Calculated properties

r²SCAN predicts that Ca3TeSe2 [Cmcm] has a crystal density of 3.78 g/cm^3, a decomposition energy (negative if stable) of 216 meV atom⁻¹ and a cohesive energy (E_coh) of 4.24 eV atom⁻¹.

r²SCAN gives Ca4C3 [C2/m] a crystal density of 2.08 g/cm^3, a decomposition energy (negative if stable) of 10 meV atom⁻¹, a cohesive energy (E_coh) of 4.64 eV atom⁻¹ and a DOS(E_F) of 0.36 per eV per atom.

r²SCAN predicts that Sc3VCr2CH [Fd-3m] has a crystal density of 4.18 g/cm^3, a decomposition energy (negative if stable) of 226 meV atom⁻¹, a cohesive energy (E_coh) of 4.34 eV atom⁻¹ and a DOS(E_F) of 0.25 per eV per atom.

GGA-PBEsol gives Nb3V2N6 [P63/mcm] a crystal density of 7.00 g/cm^3 and a DOS(E_F) of 0.32 per eV per atom.

r2SCAN+rVV10 gives V3AsSe3 [Cm] a crystal density of 5.98 g/cm^3, a cohesive energy (E_coh) of 4.59 eV atom⁻¹ and a DOS(E_F) of 0.259 per eV per atom.

r2SCAN+rVV10 predicts that Sc3TiMnP5 [P63mc] has a crystal density of 3.78 g/cm^3, a cohesive energy (E_coh) of 5.22 eV atom⁻¹ and a DOS(E_F) of 0.521 per eV per atom.

r²SCAN gives CoPd5Pb2Bi2Se4 [C2] a crystal density of 9.36 g/cm^3, a cohesive energy (E_coh) of 3.62 eV atom⁻¹ and a DOS(E_F) of 0.275 per eV per atom.

r2SCAN+rVV10 gives Mg2Fe2Se5 [P-3m1] a crystal density of 4.50 g/cm^3, a decomposition energy (negative if stable) of 75 meV atom⁻¹ and a cohesive energy (E_coh) of 3.79 eV atom⁻¹.

r²SCAN predicts that TaReB [Ima2] has a crystal density of 16.77 g/cm^3, a decomposition energy (negative if stable) of 154 meV atom⁻¹, a cohesive energy (E_coh) of 7.72 eV atom⁻¹ and a DOS(E_F) of 0.54 per eV per atom.

r²SCAN gives Ca2YP [Immm] a crystal density of 2.45 g/cm^3, a decomposition energy (negative if stable) of 213 meV atom⁻¹, a cohesive energy (E_coh) of 3.64 eV atom⁻¹ and a DOS(E_F) of 0.42 per eV per atom.

LAK gives Rb3Na2SiP3 [Cmce] a crystal density of 2.87 g/cm^3 and a decomposition energy (negative if stable) of -4 meV atom⁻¹.

r2SCAN+rVV10 predicts that CuTaF8 [C2221] has a crystal density of 4.95 g/cm^3, a decomposition energy (negative if stable) of 23 meV atom⁻¹ and a cohesive energy (E_coh) of 4.71 eV atom⁻¹.

r2SCAN+rVV10 predicts that Ba5Bi2O2 [P4/mmm] has a crystal density of 6.19 g/cm^3, a decomposition energy (negative if stable) of 42 meV atom⁻¹ and a cohesive energy (E_coh) of 4.37 eV atom⁻¹.

r²SCAN predicts that Li2Y2FeS5 [P-1] has a crystal density of 3.18 g/cm^3, a decomposition energy (negative if stable) of 26 meV atom⁻¹, a cohesive energy (E_coh) of 4.87 eV atom⁻¹ and a DOS(E_F) of 0.19 per eV per atom.

r²SCAN gives HfFeZn2 [Pnma] a crystal density of 10.07 g/cm^3, a decomposition energy (negative if stable) of 24 meV atom⁻¹, a cohesive energy (E_coh) of 3.70 eV atom⁻¹ and a DOS(E_F) of 0.45 per eV per atom.

r²SCAN gives Fe4Co4Si3 [I-4m2] a crystal density of 7.19 g/cm^3, a decomposition energy (negative if stable) of 91 meV atom⁻¹, a cohesive energy (E_coh) of 4.98 eV atom⁻¹ and a DOS(E_F) of 0.22 per eV per atom.